DD-RSH-CAM gives a Si_{i} center in Al3As4In in P-43m (an ordered alloy) (remark: a lower state may be missing; the guest may have taken a host atom's site; a further charge may be stable; this method missed its lab check) a maximum stable charge state of 4 e.